Computed values

| Crystal | System | Theory | Remark | Mo 3d5/2 core-level binding energy (CLBE, Fermi-level reference, aligned to one measured peak) [eV] | Molybdenum 3d5/2 core-electron binding energy shift (ΔCEBE) from the same level in the substrate [eV] |
|---|---|---|---|---|---|
| adsorbate-free Mo(110) | surface Mo atom (bonded to 10 Mo, and to N of the adsorbate; 0.1 Å above the adsorbate-free surface's top heavy atom) beside intact adsorbed MeNH2, surface concentration Γ = 0.89 nm⁻² | RPBE ΔSCF on r²SCAN+rVV10 geometries | its lab check passed, but had no case like this | 227.81 | -0.08 |